DFT results

[rev-vdW-DF2] Ta(NMe2)5 adsorbed on bare Ti(0001), coverage 0.84 per nm², reacted: split into TaC8H25N4 (on Ti), C2H4N (on Ti) and H (on Ti), 1 Ta-N and 2 C-H bonds opened and 1 Ta-H bond formed (remark: the same calculation in r2SCAN+rVV10 missed its lab check; the program warned about an electronic state; other products may be lower): E_ads for reactive adsorption from the gas phase (negative if exothermic) = -6.06 eV
[hybrid DFT (HSE06)] wurtzite BeO in P63mc, Cl migration by the vacancy mechanism, path: the lowest for long-range travel within one plane, on O's site, paired with a vacancy of O, charge +1 (remark: not checked against measurements): migration barrier = 5.12 eV
[ωB97M-V//r²SCAN+rVV10] Ru(EtCp)2 adsorbed on hydroxylated β-Ga2O3(010), with 5.8 terminal OH and 5.8 bridging OH per nm², coverage 0.73 × 10¹⁴ cm⁻², molecular state (remark: not checked against measurements): ΔE_ads (negative means binding) = -1.13 eV
[hybrid DFT (HSE06)] an O vacancy near the interface of orthorhombic HfO2(100) on amorphous SiO2, 5.8 Å into the orthorhombic HfO2 from interface 1, at a site bonded to 3 Hf (remark: one site in one model): net spin magnetic moment in charge state -2 = 0.00 μB, smallest Hf-Hf interatomic distance across the vacant site (charge state -2) = 3.26 angstrom
[r²SCAN ΔSCF on r²SCAN+rVV10 geometries] bare Si0.5Ge0.5(100), with buckled dimers (p(2×2)), C atom (in CH3; bonded to 3 H, and to Si of the surface) of reacted InMe3 (split into CH3In (on Ge and Si), CH3 (on Ge) and CH3 (on Si)), coverage 0.82 per nm² (remark: not checked against measurements; one random arrangement of the alloy; other products may be lower): ΔEB(C 1s) relative to gas-phase TMIn (C bound to 3 H and In) = -0.46 eV, ΔEIS(C 1s) relative to C bonded to 3 H and In in gaseous InMe3 = 1.10 eV, core-hole screening contribution to the carbon 1s shift relative to C bonded to 3 H and In in gaseous InMe3 = -1.56 eV
[HSE06-D3(BJ)//r²SCAN+rVV10] clean GaP(110) surface, reaction P2(g) → P2* (adsorption of a growth species), 1.25 nm² surface cell (remark: not checked against measurements): adsorption energy, negative when bound = -1.47 eV
[r²SCAN ΔSCF on r²SCAN+rVV10 geometries] clean Cu2O(111) surface, surface Cu atom (bonded to O, and to Cl of the adsorbate; 0.7 Å below the adsorbate-free surface's top heavy atom; Cu-O 1.89 Å, Cu-adsorbate Cl 2.24 Å) beside reacted SiCl4 (split into Cl3Si (on Cu and O) and Cl (on Cu)), surface concentration Γ = 0.81 nm⁻² (remark: its lab check passed, but had no case like this; another termination may be more stable; the surface is metastable, as it has a lower form; includes a rearrangement of the slab; other products may be lower; less sure for a transition metal in a compound): Cu 2p3/2 binding energy shift relative to the substrate peak = 0.43 eV, Cu 2p3/2 CLS in the initial-state approximation, relative to the substrate peak = -0.26 eV, core-hole screening contribution to the Cu 2p3/2 BE shift relative to the substrate signal = 0.69 eV
[rev-vdW-DF2] α-cristobalite SiO2(101) with 4.9 single silanols per nm², band of the Si-O stretch of OH bonded to Si (mixed with the motion of the slab's own bonds; bend of CH bonded to two C and Ir; one mode per cell) at the reacting site after the step O-H* + Ir(MeCp)(chd) → O-Ir(chd)* + MeCpH (chd = 1,3-cyclohexadiene), 1.6 nm² cell (remark: the product may have lower forms): mean bond distance of the stretching bonds = 1.630 angstrom
[r²SCAN-D4//rev-vdW-DF2] solid Er(C9H15O2)3(bipy) (C9H15O2 has SMILES CC(C)C(=O)C=C([O-])C(C)C), molecular crystal, sp. gr. P-1, Z(primitive) = 4 (remark: the same calculation in rev-vdW-DF2 missed its lab check on differences between like compounds): ΔE_sub (static, no vibrations) = 170.5 kJ/mol, approximate solid-to-gas enthalpy change at 298 K (static energy change − 2RT) = 165.5 kJ/mol, D4 term of the sublimation energy excluding zero-point and thermal effects = 123.3 kJ/mol
[RPBE on r²SCAN+rVV10 geometries] one Zn adatom on free-standing monolayer 1T-PtSe2 with one Pt vacancy (remark: the same calculation in r2SCAN+rVV10 missed its lab check; may not be converged; the highest hop lies on one face, not in the crossing): ΔETS for atom permeation, referenced to the gas-phase atom = 0.46 eV, saddle-point energy for permeation through the sheet, relative to an adatom on the pristine sheet = -0.01 eV
[PBE0-D3(BJ)/SMD//B3LYP-D4] the aqueous cleavage of the Si-N bond of Si(NHSiH3)(NH2)2-NH2 (a cluster model of silicon nitride) by H2PO4⁻, 3 further explicit waters, etchant at 1 mol/L, associative path (remark: this method missed its lab check): ΔGRC relative to isolated reactants (T = 25 °C) = 1.5 kJ/mol, ΔG‡(TS1) vs. separated reactants (Si–O formation, 25 °C) = 25.6 kJ/mol, G_rel of the intermediate (adduct, 25 °C, separated reactants as reference) = -23.0 kJ/mol, Gibbs free energy of TS2 (Si–N bond cleavage) relative to the separated reactants at 25 °C = -14.7 kJ/mol, relative Gibbs energy of the post-reaction complex (25 °C, separated reactants as zero) = -60.8 kJ/mol
[r²SCAN+rVV10 on r²SCAN geometries] Al in Fm-3m, cleavage through a sheet of interstitial B in the (111) plane, 3.63 B per nm² or 1 per 4 primitive cells of the plane, neutral cell, cut between atomic planes 2.30 Å apart (remark: not checked against measurements): relaxed ΔW_sep per B atom (bulk-to-surface E_seg, negative if embrittling) = -0.10 eV, relative change in relaxed cleavage energy compared with the pristine crystal = -2.7 %, energy per unit cross-sectional area to cleave into two relaxed surfaces = 2.14 J m-2